Simulation summary

(100)-(2×1) Si₀.₅Ge₀.₅ with one H on each dimer atom, etch step (*Ge)2Ge(OH)2 + H2O(g) + H2O(g) → (*Ge)Ge(OH)3 + *GeH + H2O(g) (H2O breaking the Ge-Ge back bond, with a second H2O as the proton's relay; once the site has reacted with 1 H2O), surface area of 1.22 nm² per cell by transition-state theory on ωB97M-V//r2SCAN+rVV10 (remark: r2SCAN+rVV10 missed its lab check on barriers; a lower path may exist; one random arrangement of the alloy) -> log10 of the rate constant (s⁻¹) from the adsorbed state at 25 °C -26.2, log10 of the rate constant (s⁻¹) from the adsorbed state at 250 °C -9.8, log10 of the rate constant (s⁻¹) from the adsorbed state at 600 °C -1.1
Mo(110) with a terrace O density of 0.9 per nm², etch step *Mo + *O → MoO(g) (the Mo is an adatom, and takes O from the terrace), surface area of 1.12 nm² per cell by transition-state theory on r2SCAN+rVV10 (remark: not checked against measurements; a higher saddle may lie on the way; the products lie above the transition state) -> log10(k [s⁻¹]) of the activated step at 25 °C -3.7, log10(k [s⁻¹]) of the activated step at 250 °C 3.3, log10(k [s⁻¹]) of the activated step at 600 °C 7.0